Calculated properties

monoclinic SnMg₂SiO₆ in Cm, #8 | DFT (LDA) (remark: doubtful: it includes the strain energy of another functional's geometry) | formation energy -2.6 eV/atom
Ba2MnCrO6 in P4/mmm | MACE-MPA-0 (machine-learned potential) (remark: not the ground state) | lowest optical phonon at the zone centre (negative if imaginary) -194.5 cm⁻¹
orthorhombic CuPtAsS₂ in Cmc2₁, #36, -2.4% uniaxial strain along [010] | DFT (PBEsol) (remark: doubtful) | density of states within about 0.2 eV of the Fermi level 0.101 states/eV per atom
rhombohedral perovskite cesium germanium chloride, +0.75% biaxial strain in the (0001) plane | GW (G0W0 from LDA) | calculated band gap 3.8 eV